PtSi2 (#58), Sn_Pt defect, 1/8 substitution by r²SCAN -> ΔE_sub 2.7 eV
MgV2O4 (#141), Ta_V defect, 1/8 substitution by HSE06 (remark: doubtful: it includes the strain energy of another functional's geometry) -> ΔE_sub 0.8 eV
CdHgZn2Te4 (P-4m2), Sb substituting for Hg, 1 in 4 by r2SCAN+SOC (remark: doubtful: it includes the strain energy of another functional's geometry) -> ΔE_sub 2.3 eV
triclinic CuWO4, Sc_W defect, 1/4 substitution by SOGGA (remark: not the ground state; doubtful: it includes the strain energy of another functional's geometry) -> ΔE_sub 0.7 eV